| formula | space group | system | theory | remark | step-edge binding energy E_b (most favourable terrace site to most favourable step site, positive for attraction to the step) [eV] | change in step energy per unit length on moving Ga from the terrace to the step [meV/Å] | log₁₀(θ_step/θ_terrace) for the most favorable step and terrace sites in the dilute Boltzmann limit at 25 °C | log₁₀(θ_step/θ_terrace) for the most favorable step and terrace sites in the dilute Boltzmann limit at 200 °C | log₁₀(θ_step/θ_terrace) for the most favorable step and terrace sites in the dilute Boltzmann limit at 400 °C |
|---|---|---|---|---|---|---|---|---|---|
| Cu | Fm-3m | solute Ga on the (111) surface, unreconstructed vicinal (332) surface, close-packed B-type steps (triangular microfacet), terrace width 11.7 Å, one Ga atom per 7.6 Å of step length | RPBE on rescaled PBEsol geometries | the same calculation in r2SCAN+rVV10 missed its lab check; sensitive to the k-mesh; the binding is too near zero to tell its sign | 0.04 | -5 | 0.6 | 0.4 | 0.3 |